crystal	case	theory	mean bond length from Hf to the ligand's alcohol O [Å]	mean bond length from Hf to the ligand's carboxyl O [Å]	mean bond length from Hf to water [Å]	number of hydrogen bonds donated to the outer waters	number of hydrogen bonds accepted from the outer waters
[Hf(C₄H₃O₆)(H₂O)₅]+ in aqueous media	dodecahedral, singlet, ligand bound by 1 alcohol O and 2 carboxyl O, protonated at alcohol O; ligand, in any protonation state: L-tartrate	B3LYP-D4/C-PCM with 12 explicit outer waters	2.099	2.226	2.246	10	5